Calculated properties

Compound & Space group & Theory & Result \\
\hline
Sn$_{2}$In$_{2}$Te$_{3}$ & R$\bar{3}$m, rhombohedral & r²SCAN+rVV10 & ρ 6.45 g/cm³; E$_{hull}$ (compound itself excluded from the hull) 53 meV/atom; E$_{coh}$ 3.10 eV/atom; DOS at E$_{F}$ 0.10 per eV per atom \\
Sc2CuSi & Amm2 & r²SCAN+rVV10 & ρ 4.16 g/cm³; E$_{hull}$ (compound itself excluded from the hull) 43 meV/atom; E$_{coh}$ 4.92 eV/atom; DOS at E$_{F}$ 0.50 per eV per atom \\
LiCdGaS3 & Cc & r²SCAN+rVV10 & ρ 3.69 g/cm³; E$_{hull}$ (compound itself excluded from the hull) 10 meV/atom; E$_{coh}$ 3.57 eV/atom \\
HfCdMgTe$_{4}$ & I$\bar{4}$, tetragonal & r²SCAN+rVV10 & ρ 5.55 g/cm³; E$_{hull}$ (compound itself excluded from the hull) 190 meV/atom; E$_{coh}$ 3.51 eV/atom \\
Mg$_{2}$Lu & Fd$\bar{3}$m, cubic & r2SCAN & ρ 5.01 g/cm³; E$_{hull}$ (compound itself excluded from the hull) -8 meV/atom; E$_{coh}$ 2.63 eV/atom; DOS at E$_{F}$ 0.81 per eV per atom \\
Al$_{2}$Mg$_{5}$Te$_{4}$Se$_{4}$ & I$\bar{4}$m2, tetragonal & r²SCAN+rVV10 & ρ 3.71 g/cm³; E$_{hull}$ (compound itself excluded from the hull) 74 meV/atom; E$_{coh}$ 3.53 eV/atom \\
Al$_{2}$CuIr & Fm$\bar{3}$m, cubic & r²SCAN+rVV10 & ρ 9.73 g/cm³; E$_{coh}$ 5.42 eV/atom; DOS at E$_{F}$ 0.341 per eV per atom \\
Si$_{9}$C$_{9}$F & P3m1, trigonal & r²SCAN+rVV10 & ρ 3.17 g/cm³; E$_{hull}$ (compound itself excluded from the hull) 30 meV/atom; E$_{coh}$ 6.47 eV/atom \\
SrZr2ON2 & P-3m1 & r2SCAN & ρ 6.35 g/cm³; E$_{hull}$ (compound itself excluded from the hull) 350 meV/atom; E$_{coh}$ 6.21 eV/atom; DOS at E$_{F}$ 0.22 per eV per atom \\
Cu2Ti3O7 & P-1 & r²SCAN+U & ρ 4.29 g/cm³; E$_{hull}$ (compound itself excluded from the hull) 43 meV/atom \\
Mg$_{2}$SI$_{2}$ & P$\bar{3}$c1, trigonal & r²SCAN+rVV10 & ρ 4.05 g/cm³; E$_{hull}$ (compound itself excluded from the hull) 70 meV/atom; E$_{coh}$ 3.27 eV/atom \\
Nb$_{5}$K$_{2}$O$_{9}$ & P4/mmm, tetragonal & r2SCAN & ρ 5.52 g/cm³; E$_{hull}$ (compound itself excluded from the hull) 12 meV/atom; E$_{coh}$ 6.28 eV/atom; DOS at E$_{F}$ 0.23 per eV per atom \\